Calculations on an yttrium dopant on a titanium site in Ti2AlC (P6_3/mmc, no. 194) with optB86b-vdW on r²SCAN geometries (remark: not checked against measurements) yield a solution energy (against bulk Y and bulk Ti) of 1.75 eV.

With PBEsol on r²SCAN geometries, we obtain for a lithium dopant on an aluminum site in OsAl (Pm-3m, no. 221) (remark: not checked against measurements) a solution energy (against bulk Li and bulk Al) of 2.27 eV.

Calculations on a cadmium dopant on an aluminum site in ScAl (Pm-3m, no. 221) with r²SCAN (remark: not checked against measurements) yield a solution energy (against bulk Cd and bulk Al) of 0.33 eV.

With r²SCAN+rVV10 on rescaled r²SCAN geometries, we obtain for an interstitial oxygen atom in ZrB2 (P6/mmm, no. 191) (energetically most favorable site, gaseous O2 as the O reservoir) (remark: not checked against measurements) a solution energy (without zero-point energy) of 1.21 eV and a solution energy (with zero-point energy from r2SCAN) of 1.29 eV.

With RPBE on r²SCAN geometries, we obtain for a germanium dopant on a silicon site in RhSi (Pnma, no. 62) (remark: not checked against measurements) a solution energy (against bulk Ge and bulk Si) of 0.63 eV.

With PBEsol on r²SCAN geometries, we obtain for Pt on Ti's site in Ti2AlN (P63/mmc) (remark: not checked against measurements) a solution energy (against bulk Pt and bulk Ti) of 2.11 eV.

Calculations on Ni_i in amorphous Al3O3N (net charge +1, Fermi energy at midgap, cell average over ground-state sites) with DD-PBE0 on r²SCAN geometries (remark: not checked against measurements; a learned potential made the glass; the glass settled further in some cells) yield a solution energy (against a free Ni atom) of -2.48 eV.

Calculations on one Ar atom captured by the Ti monovacancy in TiSi (Pnma, no. 62) (7 Si and 4 Ti around Ar, counting the energy to form the vacancy, Ar dissolved from its own gas, removed Ti placed in a pure Ti reservoir) with r²SCAN (remark: not checked against measurements) yield a solution energy (without zero-point energy) of 9.27 eV and a solution energy (with zero-point energy) of 9.31 eV.